| compound | symmetry | functional | average volume per atom [Å^3/atom] |
|---|---|---|---|
| W4Si8O27 | P4 | DFT (r2SCAN) | 15.3 |